First-principles data

Compound; Symmetry; Case; Method; Remark; Defect formation enthalpy ΔHf [eV]
LiNbSO; Pmm2, No. 25; V_Li^0, 32-atom supercell, referenced to the pure elements; PET-MAD-S 1.6 (machine-learned potential); -; 1.48
Ba2Ta2O7; Imma, No. 74; Cu_i^0, 44-atom supercell, referenced to the pure elements; PBE; -; 3.52
ZnZrO3; R3c, No. 161; Zr_Zn^0, 40-atom supercell, referenced to the pure elements; PBEsol; -; -1.27
WSSe; P-6m2, No. 187; V_Se^0, 24-atom supercell, referenced to the pure elements; PBE+D3(BJ); -; 2.84
rock-salt LaSb; -; V_La^0, antimony-rich, 32 atoms/cell; PBEsol; -; 3.14
tetragonal SiS2; -; S_Si^0, silicon-rich, 24 atoms/cell; PBEsol; -; 5.06
Al3PAs2; Imm2, No. 44; V_Al^0 (next to 3 As and 1 P), 54-atom supercell, referenced to the pure elements; PBEsol; doubtful; 4.13
HfZrO4; Pmmn; neutral Zr-on-Hf antisite, 48-atom cell, from the pure elements; r2SCAN; -; 0.10